First-principles data

Within r²SCAN+rVV10, Cs3ThNp2Se6 in C2/m is found to have a magnetic moment of 0.72 μB/atom. Within DFT (r2SCAN), Ga9Mn2Sc3 in Immm is found to have a magnetic moment of 0.00 μB/atom. Within r²SCAN+U+rVV10, RhCrCl6 in C2 is found to have a magnetic moment of 0.38 μB/atom. CuScF5 in C2/c was studied in DFT (r2SCAN), where its magnetic moment equals 0.00 μB/atom. Within r²SCAN+rVV10, TiMnCs2Te4 in Fddd is found to have a magnetic moment of 0.62 μB/atom. Within r²SCAN+U, TiCrF6 in C2/m is found to have a magnetic moment of 0.50 μB/atom. Within DFT (r2SCAN), MnAu6Zn2 in C2/m is found to have a magnetic moment of 0.00 μB/atom. Within r²SCAN+U, V9O17 in P1 is found to have a magnetic moment of 0.42 μB/atom. PuLi2Rb3F9 in P-3m1 was studied in DFT (r2SCAN), where its magnetic moment equals 0.27 μB/atom. PtLaRa2O6 in Fm-3m was studied in DFT (r2SCAN), where its magnetic moment equals 0.10 μB/atom. Ga2CuNi5 in Pbam was studied in DFT (r2SCAN), where its magnetic moment equals 0.10 μB/atom. CsNp2F7 in Amm2 was studied in r²SCAN+U, where its magnetic moment equals 0.00 μB/atom.